Computed values

crystal & symmetry & functional & result \\
\hline
monoclinic Na2Cd(SO4)2 (sodium cadmium sulfate) & C2/c & r2SCAN & average net Bader charge per Na atom 0.91 e; average net Bader charge per Cd atom 1.50 e; average net Bader charge per S atom 4.07 e; average net Bader charge per O atom -1.43 e \\
monoclinic K3TmY2S6 & C2/m & r²SCAN+rVV10 shifted to the HSE06 gap & n∞ 2.14; electronic dielectric constant 4.60; n at 589 nm 2.24; birefringence Δn at long wavelengths 0.094; optical anisotropy Δn (589 nm) 0.117; νd 16 \\